Calculated properties

gaseous Ni(iPr-amd)⁺, triplet, cation of: (N,N'-diisopropylacetamidinato)nickel
functional: PBE0-D3(BJ)//ωB97X-D3(BJ)
remark: the singlet is spin-contaminated, so the true gap is probably about twice this
electronic energy of the singlet relative to the triplet: 0.34 eV

Zr–O bond cleavage by F⁻ in the zirconium silicate cluster model Zr(OH)3-OSi(OH)3 in aqueous solution, 3 additional explicit waters, etchant concentration 1 mol/L, via initial coordination of the entering group to the metal
functional: ωB97M-V/SMD//B3LYP-D4
remark: this method missed its lab check; includes the metal's uptake of water; the metal may hold too few waters; forms with a further bridge, which can be much lower, were left out
Gibbs energy of the product complex relative to the separated reactants (25 °C): -18.8 kJ/mol

hexagonal close-packed Ti, vacancy-mediated Mo diffusion on the Ti sublattice, path: the lowest for long-range travel
functional: PBEsol
migration barrier: 0.38 eV

gas-phase dissociative ionization e⁻ + AlCl3(py) → AlCl3 + pyridine⁺ + 2 e⁻, py: pyridine
functional: ωB97M-V//ωB97X-D3(BJ)
remark: not checked against measurements
thermochemical threshold energy at 0 K: 10.86 eV

bare W(110) surface, reaction RuO4 → RuO3* + O*, 1.13 nm² supercell, gas pressure 10 Pa
functional: transition-state theory on optB88-vdW//r2SCAN+rVV10
remark: r2SCAN+rVV10 missed its lab check on sticking probabilities; a higher saddle may lie on the way; a lower, reacted state exists; an upper limit; no saddle was found
log10 of the reaction probability per collision (250 °C): 0.0

restructured amorphous InGaZnO4 bearing OH groups, of which 1.7 per nm² have been replaced with fluorine, removal of one surface atom as ZnF2(g), lateral cell area of 1.16 nm²
functional: rev-vdW-DF2//r2SCAN+rVV10
remark: not checked against measurements; an upper bound; one patch of a glass that a learned potential made
removal energy (at the easiest site found, with any ligands taken from the surface): 4.30 eV

the aqueous reaction SiF(OSiH3)3 + NH3 → HF + Si(NH2)(OSiH3)3, undissociated molecules at 1 mol/L in pure water, no explicit solvent
functional: LC-ωPBE-D3(BJ)/SMD//B3LYP-D4
remark: checked against only a few measurements; the continuum hydrates HF too weakly
Gibbs energy of reaction at 25 °C: 71.0 kJ/mol

hydrogenated amorphous silicon carbonitride (SiCN:H) with 39% H (modelled as Si36N22C28H54), reaction Si-H + CH3OH → Si-OCH3 + H2 of one molecule with one Si-H bond, at one 1.5 Å bond picked for a low transition state, with the attacked Si bonded to 2 H, 1 N and 1 C, and the leaving H to 1 Si
functional: r2SCAN+rVV10
remark: this method missed its lab check on reaction energies; the glass is a bond-switching model
free energy of reaction (each gas at 1 bar, with the by-product removed to the gas, 25 °C): -1.08 eV
free energy of reaction (each gas at 1 bar, with the by-product removed to the gas, 400 °C): -0.88 eV
free energy of reaction (each gas at 1 bar, with the by-product removed to the gas, 900 °C): -0.67 eV

nitrogen-doped 4H-SiC (P6_3mc) containing 1.0×10²¹ cm⁻³ of substitutional N_Si (2.08% of that sublattice), uncharged dopants in a regular array, each on a hexagonal site next to 4 carbon atoms, r2SCAN lattice as before doping, 3m symmetry at the dopant, SOC ignored
functional: TASK on r2SCAN geometries
remark: not checked against measurements; another form is close in energy, and other methods may prefer it; one dopant per cell can't show mixed charge states
number of free carriers per dopant in the host's bands: 0.00

dissociative electron attachment to gas-phase B(OH) giving OH⁻ and B
functional: ωB97M-V//ωB97X-D3(BJ)
remark: not checked against measurements
thermochemical threshold energy at 0 K: 5.14 eV

2% biaxially tensile-strained free-standing ML 2H-WS2 containing one Cl_S defect
functional: r2SCAN+rVV10
remark: depends on the cell's size; a carrier spreads over the cell; such values missed their lab check
transition level above valence band (+1/0): 1.01 eV
transition level below conduction band (+1/0): 0.46 eV
transition level relative to the vacuum level (+1/0): -4.81 eV

gas-phase reaction ZrH4 + H2S → ZrH3(SH) + H2
functional: ωB97M(2)//PBE0-D3(BJ)
remark: not checked against measurements; the reactants first form a complex; the barrier from the reactants' complex may be much higher
activation enthalpy at 298 K (one step, from separated reactants): -26.8 kJ/mol

one P atom on defective freestanding ML h-BN (single V_B)
functional: rev-vdW-DF2 on r2SCAN+rVV10 geometries
remark: r2SCAN+rVV10 missed the one such barrier measured; only between two bound sites, not for getting free; leaving the opening costs more; partly strain, at r2SCAN+rVV10's lattice constant
barrier to pass through the sheet from where it lands: 4.29 eV

amorphous Si3N4, surface groups: 4.3 NH2/nm² + 4.3 NH/nm², reaction [C11H19O2]* + Hf(NMe2)4 → NMe2* + [C11H19O2]Hf(NMe2)3 (Hf(NMe2)4 = tetrakis(dimethylamido)hafnium) at a full inhibitor layer of 2,2,6,6-tetramethyl-3,5-heptanedione (enol) (bound by Hthd + NH2* → C11H19O2* + NH3; 1.7 per nm²), lateral cell area: 1.16 nm²
functional: optB88-vdW//r2SCAN+rVV10
remark: not checked against measurements; from a constrained structure, not a true saddle; its edge-sharing tetrahedra may be unusually reactive; one patch of a glass that a learned potential made; the slab has a lower form
transition-state energy (relative to the separated reactants): 6.18 eV
activation barrier (from the adsorbed state): 7.11 eV

the reaction CCHCCHCH(C)O* + O* → CCHCCCH(C)O* + OH* on Ru(10-15)
functional: r2SCAN+rVV10//rev-vdW-DF2
remark: not checked against measurements
reaction energy (each species adsorbed separately): 0.41 eV

gas-phase dissociative ionization e⁻ + Ir(C5Me5)(C2H4)2 → Ir(C2H4)2⁺ + C5Me5 + 2 e⁻
functional: r2SCAN-D4//ωB97X-D3(BJ)
remark: not checked against measurements; a ground state's spin is unsure
thermochemical threshold energy at 0 K: 11.08 eV

the intermediate in the aqueous oxidation of the Si-Si bond of Si(OH)2F-SiH3 (a cluster model of silicon) by H2O2, 3 further explicit waters, etchant at 1 mol/L, multistep oxidation; at this point: adduct
functional: B3LYP-D4/C-PCM
Si-Si distance (bond to the leaving group): 2.350 Å

gaseous ZrCpCl⁻, quartet, anion of: chloro(cyclopentadienyl)zirconium
functional: ωB97X-D3(BJ)
remark: a ground state's spin is unsure
shortest Zr-C distance (center to ligand): 2.448 Å
longest Zr-C distance (center to ligand): 2.459 Å
Zr-Cl distance: 2.482 Å
Cl-Zr-Cp angle: 177 degrees

Si–Cl bond cleavage by F⁻ in Si(SiH3)3–Cl (a cluster model of halogen-etched silicon) in aqueous solution, associative attack at 1 molar etchant, with 6 more water molecules included explicitly
functional: r2SCAN-D4/SMD//B3LYP-D4
remark: this method missed its lab check
Gibbs energy of the reactant complex relative to the separated reactants (25 °C): 17.1 kJ/mol
Gibbs energy of the intermediate relative to the separated reactants (adduct, 25 °C): -17.1 kJ/mol
Gibbs energy of the product complex relative to the separated reactants (25 °C): -29.1 kJ/mol

reaction Al(CH3CH(CH2)CH3)(MeCp)* → Al(MeCp)* + CH3CH(CH2)CH3* on Al/Sc-terminated Al3Sc(111)
functional: optB88-vdW//rev-vdW-DF2
remark: this method puts whole depositions too far uphill
reaction energy (each species adsorbed separately): -0.03 eV

rutile MgF2 in P42/mnm, P_Mg defect
functional: HSE06
remark: the host's gap may be too narrow
transition level above valence band (+3/+1): 3.78 eV
transition level below conduction band (+3/+1): 5.69 eV
transition level above valence band (+1/0): 6.38 eV
transition level below conduction band (+1/0): 3.08 eV
transition level above valence band (0/-1): 7.37 eV
transition level below conduction band (0/-1): 2.10 eV

Li_ad on free-standing ML 2H-MoSe2
functional: rev-vdW-DF2
remark: depends on the cell's size; not checked against measurements
formation energy when neutral (from bcc Li): 0.06 eV

gaseous SiCl3I⁺, doublet, cation of: trichloroiodosilane
functional: ωB97X-D3(BJ)
shortest Si-Cl distance (center to ligand): 1.976 Å
longest Si-Cl distance (center to ligand): 1.994 Å
Si-I distance: 2.551 Å
smallest Cl-Si-Cl angle: 115 degrees
largest Cl-Si-Cl angle: 116 degrees
smallest Cl-Si-I angle: 94 degrees

ZrO2(-111) (monoclinic, hydroxylated, bridging OH at 4.5 nm⁻²), O atom (in C6H18N3O3Zr; bonded to H and O; accepting an H bond from O, donating an H bond to O) of the adsorbed product of the step O-Zr(NMe2)3* + O3 → O-Zr(NMe2)2(NMeCH2-OOOH)* (earlier: Zr(NMe2)4 binds at O-H and loses NMe2 as HNMe2), 0.75 nm⁻² coverage
functional: r2SCAN ΔSCF on r2SCAN+rVV10 geometries
remark: its lab check passed, but had no case like this; the product may have lower forms; less sure, as electrons probably drifted into a level that the hole pulls down
core-level O 1s binding energy (from the vacuum level of the adsorbate-free surface, calibrated to one measured line): 538.69 eV
core-level O 1s binding-energy shift (relative to the substrate's own line): 4.03 eV
final-state (screening) part of the O 1s shift (relative to the substrate's own line): 0.88 eV